[HSE06 on r2SCAN geometries] a-InGaZnO4 (low density, 4.75 g/cc), O atom (bonded to 2 In and 1 Ga; 2.92 Å from the defect) at an O vacancy holding one H (charge -1; as H on metal; the missing O was bonded to 2 In and 1 Ga; nearest metals Ga at 1.9 Å, In at 2.0 Å, In at 2.2 Å, Zn at 3.3 Å and Zn at 3.4 Å) (remark: such values missed their lab check; a learned potential made the glass; the structure isn't a minimum in HSE06; metals trap two of the electrons, and in HSE06 such forms are almost never as stable as charge +1): ¹⁷O C_Q = 5.10 MHz